DFT results

With rev-vdW-DF2, we obtain for 2H-WTe2 (P63/mmc) a mean atomic volume of 25.5 A^3/atom. With PBEsol, we obtain for orthorhombic titanium orthosilicate (Cmmm) (remark: without LO-TO splitting) a maximum zone-center phonon frequency (no LO-TO splitting) of 849 cm⁻¹. Calculations on trigonal Ta₄WZrC₆ (P3m1) with PET-OMAD-S (machine-learned potential) yield a bulk modulus B of 299 GPa. With HSE06@PBE, we obtain for AlB2N3 (Imm2) (+1.5% shear strain between [010] and [001]) a calculated energy gap of 4.43 eV. With LDA, we obtain for rhombohedral TaRe₃S₄Te₄ (R3m) a mean atomic volume of 21.0 A^3/atom. With PBEsol, we obtain for CuPt-ordered In₀.₅Ga₀.₅Sb (at 4 gigapascals) a unit-cell parameter a of 4.357 Å, a c lattice constant of 21.45 Å, a ρ of 6.048 g/cm3, an average nearest-neighbor distance of 2.632 Å, a min. Sb–1NN distance of 2.587 Å and a longest Sb–neighbour distance in the first coordination sphere of 2.749 Å. With PBEsol+U, we obtain for HfPbSi2N4O2 (P1) a calculated energy gap of 1.44 eV. With PBE, we obtain for trigonal YScN₂ (P3m1) (remark: doubtful: the gap is so narrow that the bands may be crossed or inverted) a calculated direct gap E_g,dir of 0.688 eV. Calculations on cotunnite hafnium oxide (Pnma) with revPBE yield a calculated energy gap of 3.46 eV. Experimentally, HfO2 (phase not stated) has a band gap of 5.68 eV. With PBE, we obtain for rhombohedral Ag₂TaNbO₆ (R-3) a hole conductivity effective mass (directional harmonic mean) of 1.862 m_e. Calculations on hexagonal W₅Ge₃ (P6₃/mcm) with PET-OMat-S (machine-learned potential) yield a Voigt–Reuss–Hill shear modulus of 59.13 GPa, a VRH-averaged elastic modulus E of 162.5 GPa, a stiffness matrix element C11 of 303.9 GPa, a stiffness matrix element C12 of 197.6 GPa, a stiffness matrix element C13 of 144.0 GPa and a stiffness matrix element C33 of 361.1 GPa. Calculations on orthorhombic TaGeSi (Fdd2) with r2SCAN+SOC (remark: doubtful: it includes the strain energy of another functional's geometry) yield a ΔH_f of -0.25 eV per atom.